Crystal  Symmetry  Case  Theory  Remark  Result
amorphous organosilicate dielectric (SiCOH) averaging 0.33 methyl groups per silicon atom (simulated as Si30C10O55H30)  -  one H2O molecule, most favorable site in one cell, center to nearest glass atom 2.31 Å before insertion, shortest contact after insertion 1.99 Å for H–O, no thermal motion  r2SCAN+rVV10  the glass is a bond-switching model  Bader charge of the molecule -0.01 e; longest bond length in the molecule 0.972 Å; largest displacement of an atom of the glass 0.12 Å; strain energy of the glass 0.03 eV
β-Si3N4(0001) surface with 6.0 NH2/nm² and 6.0 NH/nm²  -  reaction N-TaCl4* + NH3 → N-TaCl3(NH2)* + HCl (co-reactant's ligand exchange; following N-H* + TaCl5 → N-TaCl4* + HCl; the grafted Ta is bonded to one N of the surface; one surface proton has also moved), cell cross-section 1.50 nm² parallel to the surface  r2SCAN+rVV10  -  zero-point correction to the adsorption energy before reaction 0.11 eV
otherwise H-covered Si0.75Ge0.25(001)-2×1  -  reaction Cl* + H* → HCl(g) (recombinative desorption) at the two atoms of one dimer (Si-Cl and Si-H), 2.41 nm² cell  RPBE//r2SCAN+rVV10  not checked against measurements; one random arrangement of the alloy  reaction energy (to the separated products) 2.46 eV; reaction energy (to the adsorbed products, before desorption) 2.42 eV; desorption energy of the gaseous product 0.05 eV
gaseous PO2Br  -  name: bromodioxophosphorus  ωB97X-D3(BJ)  -  harmonic wavenumber (mode 1 of 6 in ascending order) 263 cm-1; harmonic wavenumber (mode 2 of 6 in ascending order) 335 cm-1; harmonic wavenumber (mode 3 of 6 in ascending order) 386 cm-1; harmonic wavenumber (mode 4 of 6 in ascending order) 537 cm-1; harmonic wavenumber (mode 5 of 6 in ascending order) 1193 cm-1; harmonic wavenumber (mode 6 of 6 in ascending order) 1501 cm-1
amorphous SiO2 (densified)  -  one Ne atom  rev-vdW-DF2 on r2SCAN+rVV10 geometries  not checked against measurements; the glass is a bond-switching model  barrier to permeation (highest point of the easiest path through the glass, relative to the free gas, median over 5 cells) 1.04 eV; barrier to diffusion (highest point of the easiest path through the glass, relative to the lowest site, median over 5 cells) 1.08 eV
RhSi  Pnma  (110) top surface, current in that plane and perpendicular to [1-10], single crystal with fully diffuse surfaces  r2SCAN + a Boltzmann size-effect model  not checked against measurements; its bulk resistivity comes from a calculation that missed its lab check  thin-film resistivity at 295 K (5 nm thick) 100 μΩ cm; thin-film resistivity at 295 K (10 nm thick) 84.3 μΩ cm; thin-film resistivity at 295 K (20 nm thick) 76.0 μΩ cm
the gas-phase reaction CoCp(CO)(SMe2) → CoCp(CO) + Me2S  -  -  a collision-limit estimate on ωB97M-V//PBE0-D3(BJ)  not checked against measurements; unsure, as CCSD(T) disagrees; a ground state's spin is unsure; at the collision or kT/h limit  log10 of an upper bound on the high-pressure rate constant in s⁻¹ (200 °C) 13.0; log10 of an upper bound on the high-pressure rate constant in s⁻¹ (300 °C) 13.1; log10 of an upper bound on the high-pressure rate constant in s⁻¹ (400 °C) 13.1
baddeleyite-type HfO2  -  Ru substitutional on Hf (RuHf), charge +1, spin 3/2, about C1 symmetry, nucleus: Hf with 7 O at 2.03 to 2.22 Å, 3.18 Å from the atom with the most spin  hybrid DFT (HSE06)  hardly checked against measurements for such a metal; the isotropic part lacks core polarization  isotropic ¹⁷⁷Hf hyperfine coupling a 9.02 MHz; axial ¹⁷⁷Hf hyperfine coupling b (A∥ = a + 2b) 0.81 MHz
the reaction SiCl3N(CH3)2* → N(CH3)2* + SiCl3* on Si-terminated NbSi2(10-12)  -  -  r2SCAN+rVV10//rev-vdW-DF2  not checked against measurements  reaction energy (each species adsorbed separately) -0.87 eV
Si0.5Ge0.5(100)-(2×1) with one Cl per dimer atom  -  etch step Cl2(g) → Cl (near the surface, with no covalent bond to it) + Cl (on a further Si), with none of the surface's bonds parted (the first reaction of Cl2 near the Si-Si back bond of (*Si)SiCl3; once the site has reacted with 2 Cl2), simulation cell with a 1.22 nm² cross-section parallel to the surface  r2SCAN+rVV10  not checked against measurements; includes the strain of a crowded layer; one random arrangement of the alloy  adsorption energy before reaction (negative if bound) -0.20 eV; reaction energy (from the separated reactants to the product) 0.76 eV
Cu1 La1 Mg4  P-62m, no. 189  at the r2SCAN equilibrium geometry  DFT (PBEsol)  -  mean Fermi velocity 3.85 ×10⁵ m/s
melt-quenched amorphous InGaZnO4 (quench rate 270 K/ps)  -  O atom (bonded to 1 In, 2 Ga and 1 Zn; 3.65 Å from the defect) at interstitial H (charge +1; as a hydroxyl; nearest metals Ga at 2.3 Å, Ga at 2.7 Å, Zn at 2.7 Å, In at 2.8 Å and Zn at 3.0 Å)  LAK on r2SCAN geometries  such values missed their lab check; a learned potential made the glass  quadrupole coupling C_Q of ¹⁷O 3.07 MHz
amorphous In-Zn-O with In:Zn = 1:2  -  Zn atom (bonded to 4 O and 1 H; to 5 O without the defect; 1.94 Å from the defect) at an O vacancy holding one H (charge +1; as H on metal; the missing O was bonded to 1 In and 2 Zn; nearest metals Zn at 1.9 Å, In at 2.0 Å, Zn at 2.0 Å, In at 3.2 Å and Zn at 3.3 Å)  DFT (r2SCAN)  such values missed their lab check; a learned potential made the glass  quadrupole coupling C_Q of ⁶⁷Zn -10.4 MHz; field-gradient asymmetry η 0.79
gas-phase dissociative ionization e⁻ + Si(CH2SiMe3)Cl3 → SiCl3⁺ + CH2SiMe3 + 2 e⁻  -  -  B2GP-PLYP-D3(BJ)//ωB97X-D3(BJ)  not checked against measurements  thermochemical threshold energy at 0 K 11.87 eV
gas-phase reaction NbCl → Nb + Cl  -  -  ωB97M-V//PBE0-D3(BJ)  not checked against measurements; spin-orbit coupling is treated only roughly  bond dissociation enthalpy at 298 K 437.1 kJ/mol; Gibbs energy of reaction at 298 K and 1 bar 410 kJ/mol; Gibbs energy of reaction at 500 K and 1 bar 391 kJ/mol; Gibbs energy of reaction at 700 K and 1 bar 371 kJ/mol
baddeleyite (ZrO2)  -  C–Cl defect pair (CO–ClO), charge -1, on the O site with 4 Zr at 2.15 to 2.27 Å and the O site with 3 Zr at 2.05 to 2.16 Å, atom: Zr with 5 O at 2.12 to 2.22 Å, 1 C at 2.19 Å and 1 Cl at 2.43 Å, 2.2 Å from the defect  DFT (r2SCAN)  -  Bader charge of Zr (ground state) 2.45 e; change in the Bader charge of Zr (from the perfect crystal) -0.21 e
Si  Fd-3m  recoiling Si atom, bonded to 4 Si, 144-atom cell at 0 K, kicked about 3° off [110], 37° from pointing at a bonded neighbour, on a line that passes 0.2 Å from the Si atom 3.8 Å ahead, one trajectory after a recoil of 14.3 eV  r2SCAN molecular dynamics  -  potential energy over the perfect crystal's (at 3.42 fs) 0.78 eV; potential energy over the perfect crystal's (at 5.78 fs) 2.13 eV; potential energy over the perfect crystal's (at 8.3 fs) 3.84 eV; potential energy over the perfect crystal's (at 11.06 fs) 4.99 eV; potential energy over the perfect crystal's (at 17.31 fs) 4.45 eV; potential energy over the perfect crystal's (at 25.85 fs) 6.26 eV
gaseous HfCl4(NCMe)⁺  -  doublet, cation of: (acetonitrile)tetrachlorohafnium  ωB97X-D3(BJ)  -  shortest Hf-Cl distance (center to ligand) 2.284 Å; longest Hf-Cl distance (center to ligand) 2.463 Å; Hf-N distance 2.234 Å; smallest Cl-Hf-Cl angle 63 degrees; largest Cl-Hf-Cl angle 124 degrees; smallest Cl-Hf-N angle 84 degrees
K adsorbed on free-standing monolayer 1T-HfS2  -  -  rev-vdW-DF2  a shallow level, mostly set by the cell's size; depends on the cell's size; such values missed their lab check  transition level above valence band (+1/0) 1.01 eV; transition level below conduction band (+1/0) 0.21 eV; transition level relative to the vacuum level (+1/0) -5.51 eV
the reaction Mo(NH3)Cl3* → MoCl3* + NH3* on Mo/N-terminated β-Mo2N(001)  -  -  harmonic transition-state theory on r2SCAN+rVV10//rev-vdW-DF2  the same calculation in rev-vdW-DF2 missed its lab check on barriers; may include the slab's own magnetism; the barrier may be far too high, as the path may not begin at the reactant's lowest pose  log10 of the forward rate constant in s⁻¹ (200 °C) 7.7; log10 of the forward rate constant in s⁻¹ (300 °C) 8.5; log10 of the forward rate constant in s⁻¹ (400 °C) 9.1
gaseous Ti(vinyl)4⁺  -  doublet, rearranged, cation of: tetravinyltitanium  ωB97X-D3(BJ)  -  shortest Ti-C distance 1.983 Å
amorphous TiO2 with 4.1 OH per nm²  -  reaction O-H* + Ru(EtCp)2 → O-Ru(EtCp)* + EtCpH (Ru(EtCp)2 = bis(ethylcyclopentadienyl)ruthenium) at a full inhibitor layer of (dimethylamino)trimethylsilane (bound by SiMe3(NMe2) + H* → SiC3H9* + C2H7N; 3.4 per nm²), less one molecule per cell,, 1.46 nm² cell, gas at 10 Pa  transition-state theory on optB88-vdW//r2SCAN+rVV10  not checked against measurements; one patch of a glass that a learned potential made; with estimated vibrations  log10 of the net rate per site in s⁻¹, ignoring competing reactions (150 °C) -11.3; log10 of the net rate per site in s⁻¹, ignoring competing reactions (250 °C) -9.4; log10 of the net rate per site in s⁻¹, ignoring competing reactions (350 °C) -8.1
vacant N site near the interface of Si3N4 on both polar faces of Al0.25Ga0.75N  -  3.3 Å into Al0.25Ga0.75N from interface 2, N-face Al0.25Ga0.75N (000-1) / Si3N4, mixed 1 Al, 3 Ga coordination  hybrid DFT (HSE06)  one site in one model; not converged with the cell's size; this method missed its lab check  transition level above valence band of Al0.25Ga0.75N (+3/+1) 0.96 eV; transition level below conduction band of Al0.25Ga0.75N (+3/+1) 2.77 eV; transition level above valence band of amorphous Si3N4 (+3/+1) 0.51 eV; transition level below conduction band of amorphous Si3N4 (+3/+1) 3.93 eV
the reaction Al(CH3)2* + WOF4* → Al(CH3)2F* + WOF3* on W(110)  -  -  RPBE//rev-vdW-DF2  this method puts whole depositions too far uphill; a bond is so stretched that an adsorbate may be little more than its pieces  reaction energy (each species adsorbed separately) -1.13 eV